Simulation summary

aqueous cleavage of the Si-P bond of SiH2(OH)-PH2 (a cluster model of phosphorus-doped silicon) by HF2⁻ with NH4⁺, associative reaction path, 1 M etchant as a preformed complex, 3 added explicit waters
functional: ωB97M-V/SMD//B3LYP-D4
remark: this method missed its lab check
electronic energy of the reactant complex relative to the separated reactants: -29.1 kJ/mol
electronic energy of the first transition state relative to the separated reactants (Si-F forms and 2 H transfers): 4.4 kJ/mol
electronic energy of the intermediate relative to the separated reactants (adduct): -23.0 kJ/mol
electronic energy of the second transition state relative to the separated reactants (Si-P breaks and 2 H transfers): 0.5 kJ/mol
electronic energy of the product complex relative to the separated reactants: -134.0 kJ/mol

bixbyite indium oxide [No. 206], bismuth-for-indium substitution, In site with C2 symmetry, charge state +2, free-carrier scattering neglected
functional: PBEsol (partly with r2SCAN force constants) + T-matrix and Boltzmann transport
remark: the same calculation in r2SCAN missed its lab check on dopants that give free carriers; the defect's scattering is probably a little low
threshold defect concentration (lowering the lattice thermal conductivity at 300 K by 10%): 1.2e+20 cm⁻³